Simulation summary

At the PET-OMat-S (machine-learned potential) level, CuIr3Ni2 [P3m1] shows a formation energy of 0.10 eV per atom. According to GGA-PBE, ZrFeGe2 [Immm] has a formation energy of -0.52 eV per atom. According to LDA, defect chalcopyrite CdGa2Se4 has a formation energy of -0.59 eV per atom. According to SCAN, ordered In0.5Ga0.5As [P3m1] (remark: doubtful: it includes the strain energy of another functional's geometry) has a formation energy of -0.31 eV per atom.